We ran r2SCAN+rVV10 on amorphous Sn76Mg19Ga5 oxide (remark: a learned potential made the glass; this method failed its lab check; its conductivities tend to be low) and found that its Allen-Feldman thermal conductivity (100 K) is 0.438 W/(m K), its Allen-Feldman thermal conductivity (150 K) is 0.594 W/(m K), its Allen-Feldman thermal conductivity (200 K) is 0.704 W/(m K), its Allen-Feldman thermal conductivity (250 K) is 0.781 W/(m K), its Allen-Feldman thermal conductivity (400 K) is 0.902 W/(m K) and its Allen-Feldman thermal conductivity (500 K) is 0.939 W/(m K).
When 95.3SiO₂-4.7P₂O₅ glass (mol%) is calculated with r2SCAN with HSE06's shift (remark: a learned potential made the glass), the computed Tauc gap is 7.764 eV and the refractive index at 633 nm is 1.476.
When 78.6Ta₂O₅-21.4ZrO₂ glass (mol%) is calculated with r2SCAN+rVV10 (remark: a learned potential made the glass), the harmonic heat capacity (500 K) is 0.360 J/(g K) and the harmonic heat capacity (600 K) is 0.374 J/(g K).
We ran r2SCAN+rVV10 on 66.3HfO₂-12.4La₂O₃-21.3TiO₂ glass (mol%) (remark: a learned potential made the glass) and found that its mean Born charge (Hf) is 4.99 e, its mean Born charge (La) is 4.33 e, its mean Born charge (O) is -2.51 e and its mean Born charge (Ti) is 4.56 e.
When amorphous Ge26As19Sn5Te50 is calculated with r2SCAN+rVV10 (remark: a learned potential made the glass; this method failed its lab check; its conductivities tend to be low), the Allen-Feldman thermal conductivity at 300 K is 0.137 W/(m K) and the thermal diffusivity at 300 K is 0.109 mm²/s.
We ran r2SCAN on 65HfO₂-35MgO glass (mol%) (remark: a learned potential made the glass) and found that its static dielectric constant is 17.238.
We ran r2SCAN+rVV10 on 62.6In₂O₃-29.3SnO₂-8.1ZrO₂ glass (mol%) (remark: a learned potential made the glass; this method failed its lab check; its conductivities tend to be low) and found that its Allen-Feldman thermal conductivity (600 K) is 0.916 W/(m K).
We ran r2SCAN+rVV10 on amorphous Hf75Ta20La5 oxide (remark: a learned potential made the glass) and found that its Cahill-Pohl minimum thermal conductivity at 300 K is 0.87 W/(m K), its Cahill-Pohl minimum thermal conductivity at high temperature is 0.95 W/(m K), its longitudinal speed of sound is 4.50 km/s and its transverse speed of sound is 2.40 km/s.